r²SCAN run on 2H-aluminium nitride, temperature: 300 finished: κL along the highest-κ direction at 300 K (r2SCAN, BTE) = 349.44 W/mK, r2SCAN-BTE orientationally averaged lattice thermal conductivity at 300 K in the isotopically pure limit = 337.16 W/mK, four-phonon scattering fraction for heat-carrying modes at 300 K from the Boltzmann transport equation with r2SCAN = 2.0 %, thermal-conductivity-weighted median phonon mean free path at 300 K from r2SCAN BTE calculations = 274.1 nm, lattice contribution to the thermal conductivity along a at 300 K (Boltzmann transport, r2SCAN functional) = 349.44 W/mK, lattice thermal conductivity along the b axis at 300 K (BTE, r2SCAN) = 349.44 W/mK [measured: thermal conductivity 2.85 W/(cm K) (wurtzite, 300 K, highest measured value)]
r²SCAN run on Hf-Ti-Ir-Zn compound Hf₂TiIr₃Zn₃ (No. 63) finished: atomic volume = 16.2 A^3/atom